crystal, system, theory, remark, energy relative to H on the surface [eV]
interstitially dissolved H in the subsurface region of NiSi(111) terminated by Ni and Si, "axes b < a < c, the most weakly bound atom of an adsorbed layer of 10.4 H atoms/nm² (8 per cell), with the others left on the surface, most stable site up to 2.15 Å deep", BEEF-vdW on rescaled rev-vdW-DF2 geometries, "the same calculation in rev-vdW-DF2 missed its lab check on pure metals; reference state: metastable, as a structure with two adatoms bonded lies lower", 0.45
subsurface interstitial H under the Al/Ni-terminated NiAl(110) surface, "the most weakly bound atom of an adsorbed layer of 10.0 H atoms/nm² (7 per cell), with the others left on the surface, most stable site 2.15 to 4.3 Å deep", BEEF-vdW on rescaled rev-vdW-DF2 geometries, the same calculation in rev-vdW-DF2 missed its lab check on pure metals, 0.73
interstitial hydrogen just below the ruthenium (0001) surface, "10.5 H/nm² adlayer (6 per cell), weakest-bound atom placed in its most stable position 2.15 to 4.3 Å beneath the surface, all others adsorbed", r2SCAN+rVV10 on rescaled rev-vdW-DF2 geometries, "the same calculation in rev-vdW-DF2 missed its lab check on pure metals; reference state: metastable, as a structure with another adatom moved lies lower", 0.94
interstitial hydrogen just below the iridium (111) surface, "H coverage 10.3 atoms/nm² (6 per cell), most weakly bound atom at its most stable subsurface site within 2.15 Å of the surface, the rest staying adsorbed", rev-vdW-DF2, "this method missed its lab check on pure metals; metastable, as a structure with another adatom moved lies lower", 1.42
subsurface interstitial H under the Si-terminated PtSi(011) surface, "axes b < a < c, 1.3 H atoms/nm², most stable site 2.37 to 4.73 Å deep", RPBE on rescaled rev-vdW-DF2 geometries, "the same calculation in rev-vdW-DF2 missed its lab check on pure metals; reference state: run without spin, though it may be magnetic", 2.02
interstitially dissolved H in the subsurface region of Al3Sc(111) terminated by Al and Sc, "H coverage 10.3 atoms/nm² (9 per cell), most weakly bound atom at its most stable subsurface site within 2.15 Å of the surface, the rest staying adsorbed", BEEF-vdW on rescaled rev-vdW-DF2 geometries, the same calculation in rev-vdW-DF2 missed its lab check on pure metals, 0.24
H at a subsurface interstitial site of Si-terminated tetragonal WSi2(112), "H coverage 9.7 atoms/nm² (8 per cell), most weakly bound atom at its most stable subsurface site within 2.15 Å of the surface, the rest staying adsorbed", r2SCAN+rVV10 on rescaled rev-vdW-DF2 geometries, the same calculation in rev-vdW-DF2 missed its lab check on pure metals, 1.28